Simulation summary

At the r2SCAN ΔSCF on r2SCAN+rVV10 geometries level, an N atom (in C6H20AlN3; bonded to H, 2 C and Al; donating an H bond to O) of reacted Al(NMe2)3 (turned into C6H20AlN3 (with H2 from the slab, on O)) on amorphous SiO₂ bearing 4.1 OH groups per square nanometer (0.69 nm⁻² coverage) (remark: not checked against measurements; one small patch, and a learned potential made the glass; the surface is metastable, as it has a lower form; other products may be lower) shows a ΔEB(N 1s) relative to N bonded to 2 C and Al in Al(NMe2)3(g) of 2.62 eV, an initial-state part of the N 1s shift (relative to N bonded to 2 C and Al in gaseous Al(NMe2)3) of 2.92 eV and a final-state (screening) part of the N 1s shift (relative to N bonded to 2 C and Al in gaseous Al(NMe2)3) of -0.30 eV.